Calculated properties

crystal	symmetry	system	functional	remark	result
InGaZnO₄ (amorphous, low density, 5.24 g/cm³)	-	O atom (of those within 4 Å) whose 1s level changes most at an O vacancy (charge +2)	r²SCAN with half a core hole	such values missed their lab check; a learned potential made the glass; some sites aren't minima in HSE06; most sites include a lasting rearrangement of the glass	centroid of the O K-edge absorption (over 528 to 548 eV, with 1 eV broadening, calibrated to ZnO's measured peak, highest of 35 sites) 539.52 eV; scatter (1σ) of the centroid of the O K-edge absorption (over 35 sites) 0.36 eV; centroid of the O K-edge absorption (over 528 to 548 eV, with 1 eV broadening, calibrated to ZnO's measured peak, mean over the 3 sites where it's bonded to 1 Ga and 2 Zn) 539.00 eV; centroid of the O K-edge absorption (over 528 to 548 eV, with 1 eV broadening, calibrated to ZnO's measured peak, mean over the 3 sites where it's bonded to 2 In and 1 Ga) 538.55 eV; centroid of the O K-edge absorption (over 528 to 548 eV, with 1 eV broadening, calibrated to ZnO's measured peak, mean over the 3 sites where it's bonded to 2 In, 1 Ga and 1 Zn) 538.52 eV; centroid of the O K-edge absorption (over 528 to 548 eV, with 1 eV broadening, calibrated to ZnO's measured peak, mean over the 4 sites where it's bonded to 2 In and 1 Zn) 538.36 eV
*BH₃ → *BH₂ + *H on Mo(321) predosed with boron to 16.2 atoms nm⁻²	-	cell cross-section 1.11 nm^2	RPBE//rev-vdW-DF2	not checked against measurements; the search may have missed a lower arrangement of the layer	reaction energy (each species adsorbed separately) 0.00 eV
amorphous In-Ga oxide (In:Ga = 2:1)	-	O atom (neighbours In at 2.09 Å (which has 5 O), In at 2.10 Å (5 O), In at 2.23 Å (6 O); 2.7 Å from the defect) at an O vacancy holding one H (charge +1; as H on metal; the missing O was bonded to 2 In and 1 Ga; nearest metals Ga at 2.0 Å, In at 2.1 Å, In at 2.2 Å, In at 3.4 Å and In at 3.6 Å)	LAK ΔSCF on r²SCAN geometries	not checked against measurements; a learned potential made the glass; includes a lasting rearrangement of the glass; without the cell's charged background, about 0.2 eV higher per unit of positive charge	core-level O 1s binding-energy shift (relative to its element's mean in the defect-free film) -0.25 eV
ferroelectric o-phase (Pca21) ZrO₂ (111) layer between two grounded Ru (0001) contacts	-	6 cation planes thick, hcp Ru strained to fit the film, abrupt single-domain model, polarization counted from cubic fluorite, polarized from bottom to top, with one O vacancy just above cation plane 4 from the bottom (by its place in the cubic fluorite), on a site that is threefold in the bulk, one per 46 Å², neutral cell, planes counted from the interface that the polarization points away from	r²SCAN+rVV10	not checked against measurements	defect-induced band shift relative to the Fermi level in cation plane 1 -0.09 eV; defect-induced band shift relative to the Fermi level in cation plane 2 -0.24 eV; defect-induced band shift relative to the Fermi level in cation plane 3 -0.43 eV; defect-induced band shift relative to the Fermi level in cation plane 4 -0.47 eV; defect-induced band shift relative to the Fermi level in cation plane 5 -0.35 eV; defect-induced band shift relative to the Fermi level in cation plane 6 -0.06 eV
h-BN	-	C–C complex (C_{N}–C_{B}), measured host lattice constants, roughly C2v-symmetric defect with q = -1 and spin quantum number 1/2	r²SCAN on HSE06 geometries	-	net spin on all the B atoms 0.53 electrons; net spin on all the C atoms 0.42 electrons; net spin on all the N atoms 0.05 electrons
2H-WSe2 (P63/mmc) with Sb on 2.08% of the Se sites (6.7×10²⁰ cm⁻³)	-	bulk layered crystal, periodic array of neutral dopants, at the undoped r2SCAN+rVV10 lattice, no spin-orbit coupling	LAK on r²SCAN+rVV10 geometries	the same calculation in HSE06 missed its lab check; the sampled k-points may miss some valleys	optical effective mass (undoped host with as many holes in jellium) 0.830 m_e; unscreened plasma energy (undoped host with as many holes in jellium) 1.06 eV
regular Si-Si bond with an added S atom near the Si₄O₅N₂/Si(001) interface	-	depth in Si = 1.0 Å, relative to interface 1	DFT (r2SCAN)	one site in one model; not checked against measurements	binding energy (positive if bound) relative to a free S atom (charge 0 before and after) 3.74 eV; binding energy (positive if bound) relative to a free S atom (Fermi level at the VBM of Si) 3.74 eV; binding energy (positive if bound) relative to a free S atom (Fermi level at mid-gap of Si) 3.74 eV; binding energy (positive if bound) relative to a free S atom (Fermi level at the CBM of Si) 3.74 eV
Si(111) with a full layer of H, one on each top Si atom	-	etch step Cl2(g) → Cl (on a further Si) + Cl (on its neighbour Si), with the surface's Si-Si and Si-Si parted, and Si-H formed (the first reaction of Cl2 near the Si-Si back bond of (*Si)3SiH), 1.15 nm^2 surface supercell	HSE06-D3(BJ)//r²SCAN+rVV10	r2SCAN+rVV10 missed its lab check on barriers; another bond may react more easily; its electronic state is in doubt	activation barrier (from the adsorbed state) 0.84 eV; transition-state energy (relative to the separated reactants) 0.60 eV; reverse barrier 1.61 eV; overall barrier (largest rise from any state to a later one) 0.84 eV
homogeneous gas-phase protolytic reaction between WBr₃I₂ and HI producing WBr₂I₃ and HBr	-	-	ωB97M-V//ωB97X-D3(BJ)	this method missed its lab check on transition metals' reaction enthalpies; strong spin-orbit coupling is left out	reaction enthalpy at 298 K 8.9 kJ/mol; Gibbs energy of reaction at 100 °C and 1 bar 7.4 kJ/mol; Gibbs energy of reaction at 200 °C and 1 bar 7.1 kJ/mol; Gibbs energy of reaction at 300 °C and 1 bar 6.9 kJ/mol; Gibbs energy of reaction at 400 °C and 1 bar 6.7 kJ/mol
GaAs	-	O–Be complex (O_{As}–Be_{Ga}), charge 0, C3v symmetry, local vibrational mode: the highest of 3, 2-fold degenerate	HSE06 at r²SCAN's lattice	-	harmonic wavenumber (64-site cell, one k-point) 574 cm-1
gas-phase insertion pathway from BBr₃ + GeH₂ to BBr₂GeH₂Br	-	-	ωB97X-D3(BJ)	-	B-Br distance (broken bond, in the product) 3.56 Å; B-Br Mayer bond order (broken bond, in the product) 0.02; B-Ge distance (new bond in the product) 2.06 Å; B-Ge Mayer bond order (new bond in the product) 0.94; Ge-Br distance (new bond in the product) 2.30 Å; Ge-Br Mayer bond order (new bond in the product) 1.01
8-layer stack of H-MoTe2 in AbA BcB CaC AbA BcB CaC AbA BcB stacking	-	site order: bottom to top, uppercase = anion	optB86b-vdW	not checked against measurements; sensitive to the choice of valence shells	interlayer binding energy (per interface) 24.98 meV/Å²
uncovered (111) face of platinum	-	C atom (bonded to 2 H, C and S) of intact adsorbed EtSH, adsorption density 0.94 nm⁻²	PBEsol ΔSCF on r²SCAN+rVV10 geometries	its lab check passed, but had no case like this	core-level C 1s binding energy (from the Fermi level, calibrated to one measured line) 284.84 eV
Co(EtCp)2 adsorbed on Co/Si-terminated CoSi2(110)	-	-	rev-vdW-DF2	-	longest C-C bond length within the adsorbate 1.54 Å; longest Co-C bond length within the adsorbate 2.07 Å
WSi₂	I4/mmm, #139	Fᵢ diffusion, F surrounded by 2 Si and 2 W at the rate-determining saddle point for three-dimensional diffusion	DFT (r2SCAN)	rough, from a coarse k-mesh	relaxation volume 15.5 Å³
Si₂H₆(ads) → SiH₃SiH₂(ads) + H(ads) on NiSi(010) (Ni/Si termination, b < a < c)	-	-	rev-vdW-DF2	this method missed its lab check; an adsorbate has partly split; further bonds break past the saddle	activation barrier from the adsorbed reactant 0.25 eV
formation of N(CH₃)₂* and NH₂* from (CH₃)₂NNH₂* on iridium (111) precovered with PF₃ at an areal density of 2.9 × 10¹⁴ cm⁻²	-	cell cross-section 1.03 nm^2	RPBE//rev-vdW-DF2	-	activation barrier from the adsorbed reactant 0.25 eV; energy of the transition state less that on the clean surface, both relative to the gas 0.13 eV
polar orthorhombic HfO₂ (Pca2₁) with C on 1.56% of anion sites, charge-compensated by vacancies on 1.56% of O sites	-	Hf₃₂CO₆₂ supercell, zero stress	DFT (PBEsol)	not checked against measurements	lattice constant a 5.207 Å; lattice constant b 5.037 Å; lattice constant c 5.062 Å
β-Ga2O3	C2/m	Br on O's site, charge +2, spin 1/2, on the O site with 3 Ga at a mean 1.91 Å, about C1 symmetry, nucleus: Br with 3 Ga at 2.48 to 2.64 Å and 2 O at 2.51 to 2.81 Å, part of the defect, 2.51 Å from the atom with the most spin	r²SCAN on HSE06 geometries	this charge is never the stable one; the isotropic part lacks core polarization; in a test radical the isotropic part was over 25% off the all-electron value	isotropic ⁷⁹Br hyperfine coupling a 389 MHz; axial ⁷⁹Br hyperfine coupling b (A∥ = a + 2b) 247 MHz
gas-phase dissociative ionization e⁻ + MnCp(C2Me2)(CO) → MnCp(CO)⁺ + MeC≡CMe + 2 e⁻	-	C2Me2: 2-butyne	B2GP-PLYP-D3(BJ)//ωB97X-D3(BJ)	not checked against measurements; a ground state's spin is unsure; spin-contaminated	thermochemical threshold energy at 0 K 7.15 eV
amorphous SiO2 with 1.4 free OH per nm²	-	ligand transfer O* + GeF4 → O-GeF3* + F*, which hands F to a top Si atom (originally bonded to 4 O), 1.45 nm² cell	ωB97M-V//r²SCAN+rVV10 with a CCSD(T) cluster correction	not checked against measurements; a higher saddle may lie on the way; one patch of a glass that a learned potential made; the saddle covers only a later part of the step; the site is in a strained three-membered ring; the surface is metastable, as it has a lower form	activation barrier (from the adsorbed state) 0.66 eV; transition-state energy (relative to the separated reactants) 0.13 eV; overall barrier (largest rise from any state to a later one) 0.66 eV
clean GaN(101̄0)	-	ordered monolayer of the sulfonic acid C8H18O3S (R-SO3H → RSO3* + H*, R = octyl, H* on a surface anion), 3.04 molecules/nm², 1 per cell	rev-vdW-DF2	not checked against measurements	reaction energy per molecule (from the uncoated surface and the gas, negative if favourable) -4.37 eV; reaction energy per area (from the uncoated surface and the gas, negative if favourable) -13.3 eV/nm²
Al segregated to the coincidence interface between Mo(110) and Ti(0001)	-	1 solute per 1.05 nm², 15:14 surface unit cell match, twist angle 0.4°, Ti strain 1.4% and -0.6%	DFT (r2SCAN)	not checked against measurements; an idealized interface, with no sites tried inside the Ti; the partner has distorted; a lower, rearranged form isn't counted; may depend strongly on the coverage	segregation energy from a substitutional site in bulk Mo (negative if bound) (most stable site) -0.55 eV
aqueous-phase H₂O₂ oxidation of the SiH₂(SiH₃)-SiH₃ cluster model of Si at its Si-Si bond	-	stepwise oxidation mechanism, 4 additional explicit waters, etchant concentration 1 mol/L	LC-ωPBE-D3(BJ)/SMD//B3LYP-D4	this method missed its lab check; in ωB97M-V/SMD it lies below a neighboring minimum, so is no barrier from that side	Gibbs energy of the first transition state relative to the separated reactants (Si-O forms and 2 H transfers, 25 °C) 91.9 kJ/mol
non-crystalline In–Ga–Zn oxide with [In]:[Ga]:[Zn] = 5:1:3	-	O atom (bonded to 2 In and 2 Zn; 3.72 Å from the defect) at an O vacancy holding one H (charge -1; as H on metal; the missing O was bonded to 2 In and 2 Zn; nearest metals Zn at 1.7 Å, Zn at 2.0 Å, In at 2.3 Å, In at 2.4 Å and Ga at 3.5 Å)	HSE06 on r²SCAN geometries	such values missed their lab check; a learned potential made the glass; it may ionize in a larger cell; metals trap two of the electrons, and in HSE06 such forms are almost never as stable as charge +1	quadrupole coupling C_Q of ¹⁷O 4.46 MHz
W(110) with 5.3×10¹⁴ cm⁻² Cl adsorbed on the terrace	-	etch step *WOCl2 + *Cl → WOCl3(g) (the W is an adatom, and takes Cl from the terrace), 1.13 nm^2 surface supercell	rev-vdW-DF2//r²SCAN+rVV10	not checked against measurements	reaction energy (to the adsorbed products, before desorption) -0.01 eV
a 6-atom Mg cluster on bare tetragonal W2N(001), of the β-Mo2N type	-	unreacted with the surface	RPBE	the same calculation in r2SCAN+rVV10 missed its lab check; a larger cell may hold a lower, longer shape; the surface is metastable, as it has a lower form	energy of the heaped or upright form less the flat-lying form 0.93 eV
an α-In2Se3-type monolayer of Ga2SeTe2 (Se-Ga-Te-Ga-Te from the bottom)	-	relaxed from a polar start, fourfold metal below and sixfold above	r²SCAN+rVV10	not checked against measurements; rough, as the gap is nearly or fully closed; the polar form is unstable; another form is lower than the polar one	Ga-Se distance (Ga with 4 neighbors) 2.52 Å; Ga-Te distance (Ga with 4 neighbors) 2.55 Å; shortest Ga-Te distance (Ga with 6 neighbors) 2.70 Å; longest Ga-Te distance (Ga with 6 neighbors) 2.88 Å
bare Ge(100) p(2×2) surface with tilted dimers	-	C atom (bonded to 3 H and N; one of 8 alike) of intact adsorbed Hf(NMe2)4, adsorption density 0.78 nm⁻²	HSE06 ΔSCF on r²SCAN+rVV10 geometries	not checked against measurements	core-level C 1s binding-energy shift (relative to C bonded to 3 H and N in gaseous Hf(NMe2)4, a mean over 8 such atoms) -0.07 eV
*CH₃OH → *CH₂OH + *H on Ru(101̄5) predosed with oxygen to 8.9 atoms nm⁻²	-	cell cross-section 1.35 nm^2	r²SCAN+rVV10//rev-vdW-DF2	the same calculation in rev-vdW-DF2 missed its lab check on clean surfaces' barriers; the layer rearranges into a higher form than its reference, and a lower one may exist; the search may have missed a lower arrangement of the layer; any barrier to entering the layer is left out	energy of the transition state relative to the gas-phase reactant -0.09 eV
slab model of the tetragonal ZrO₂ (101) surface (P42/nmc, free-standing, 6 cation layers)	-	Ca in the cation layer nearest the surface, 1 Ca-for-Zr substitution and 1 missing O per 45 Å² cell, nothing adsorbed, axes of the 3.6 × 3.6 × 5.2 Å cell	r²SCAN+rVV10	not checked against measurements	mean effective coordination number of Ca 6.6; mean bond length of Ca 2.408 Å; mean Bader charge of Ca 1.62 e; shortest distance from Ca to O vacancy 4.04 Å; mean change in the bond vectors far from the dopants 0.03 Å
tetragonal P4mm PbTiO₃ (001) grown on a SrO-terminated SrRuO₃(001) bottom electrode and capped with an Au(001) top electrode, in short circuit	-	thickness 17 cation planes, TiO₂ ending, SrRuO₃ (cubic perovskite) and Au (fcc) strained to fit the film, abrupt monodomain, downward polarization reached by spontaneous reversal of an initially upward one	HSE06 band edges on the r²SCAN+rVV10 line-up	this method missed its lab check; the top electrode is strained by up to 5.7%; sensitive to the k-mesh; carriers spilled into the film in r2SCAN+rVV10, so barriers and fields reflect a pinned band edge, not the interface	electron barrier (interface that the polarization points away from) 1.41 eV; electron barrier (interface that the polarization points toward) 0.18 eV; hole barrier (interface that the polarization points away from) 1.45 eV; hole barrier (interface that the polarization points toward) 2.68 eV